A neutral vacancy on the Ba sublattice in Ba₃Pt₈Tl (No. 160) (Ba-rich) was studied in r²SCAN, where its defect formation energy equals 2.3 eV. Within r2SCAN+rVV10, a neutral Te vacancy in rucklidgeite (PbBi2Te4) (R-3m) (Te-rich) is found to have a defect formation energy of 2.0 eV. Within r2SCAN+rVV10, a neutral vacancy on the Te sublattice in K₂TeSe₂ (No. 36) (Te-rich) is found to have a defect formation energy of 1.1 eV. Within r²SCAN, a neutral vacancy on the O sublattice in delafossite CuScO₂ (No. 166) (O-rich) is found to have a defect formation energy of 5.7 eV. A neutral vacancy on the Ge sublattice in Ag₂MgGeO₄ (No. 7) (Ge-rich) was studied in r²SCAN, where its defect formation energy equals 8.4 eV. Within r²SCAN, a neutral vacancy on the N sublattice in Tm₄HfN₅ (No. 87) (N-rich) is found to have a defect formation energy of 4.6 eV. A neutral Al vacancy in KAlSb4 (Pnma) (Al-rich) was studied in r2SCAN+rVV10, where its defect formation energy equals 1.8 eV. Within r²SCAN, a neutral N vacancy in EuBN (Cmcm) (N-rich) is found to have a defect formation energy of 3.3 eV. A neutral vacancy on the C sublattice in HfTi₂C₂ (No. 166) (C-rich) was studied in r²SCAN, where its defect formation energy equals 2.6 eV. Within r2SCAN+rVV10, a neutral vacancy on the Ag sublattice in AgIn₂AsTe₂ (No. 119) (Ag-rich) is found to have a defect formation energy of 0.3 eV. Within r²SCAN, a neutral Ga vacancy in AuGa (Pnma) (Ga-rich) is found to have a defect formation energy of 0.6 eV. Within r²SCAN, a neutral vacancy on the N sublattice in Ca₂GaSnN (No. 11) (N-rich) is found to have a defect formation energy of 1.9 eV.